Computed values

When Pb$_{4}$SeS$_{3}$ (#65) is calculated with DFT-PBEsol, the E$_{form}$ is -0.55 eV/atom.
We ran DFT-r2SCAN on a neutral Zn vacancy in ZnRhZrMg (#216) (calculated in a cell of 32 atoms) and found that its mean outward displacement of first-shell atoms from the defect site is -0.088 Å and its maximum change in position of a host atom is 0.219 Å.
When Mn substituting for Cu in Cu$_{2}$LaMg$_{6}$ (#123) (12.5% Mn-doped) is calculated with PBEsol+DMFT, the max. long-lived d moment (PM state) is 3.554 μ_B and the largest equal-time local magnetic moment of any d shell is 3.663 μ_B.
We ran DFT-r2SCAN on VAlO$_{3}$ (#12) and found that its max. atomic spin moment m$_{s}$ is 1.869 μ_B.
We ran DFT-HSE06 on Hf$_{3}$SrAs$_{4}$ (#194) and found that its DOS within ~0.4 eV of E$_{F}$ is 0.287 states/eV per atom.
We ran PET-OMAD-S (machine-learned potential) on the (001) surface of RbCuTe3 (C2/c) (3.8 Å film) and found that its γ$_{surf}$ is 0.26 J/m^2.
We ran HSE12 on a free-standing 2D crystal of In$_{2}$Sb$_{2}$Se$_{3}$Te$_{3}$ (#12) (2 layers thick) and found that its E$_{vac}$ − E$_{VBM}$ is 5.72 eV.
We ran PET-OMat-S (machine-learned potential) on a Ga$_{3}$Ta$_{5}$(100) slab (#140) (d$_{slab}$ = 10.2 Å) and found that its γ$_{surf}$ is 2.56 J/m^2.